Simulation summary

Q: What does r2SCAN+rVV10 give for ZrSe2 (R-3m) (at 600 K)?
A: The phonon frequency below which 50% of the heat is carried for a grain size of 100 nm is 58 1/cm and the phonon frequency below which 90% of the heat is carried for a grain size of 100 nm is 136 1/cm.

Task: estimate the r2SCAN + SOC result for free carriers (electrons) in BeZn₃O₄ (Pmn2₁, No. 31).
Answer: thermoelectric power (TEP) at 300 K with doping of 1e+18 per cubic centimetre -338 μV K⁻¹, thermoelectric power (TEP) at 300 K with doping of 1e+19 per cubic centimetre -155 μV K⁻¹ and thermoelectric power (TEP) at 300 K with doping of 1e+20 per cubic centimetre -43 μV K⁻¹